DFT results

AuCo2Ta (No. 123)
functional: r2SCAN+SOC
magnetic anisotropy constant: -2.55 MJ/m³
magnetic anisotropy energy: -0.44 meV per magnetic atom

pyrite-type MgSe2
functional: r2SCAN meta-GGA
distance to the next valence band: 0.00 eV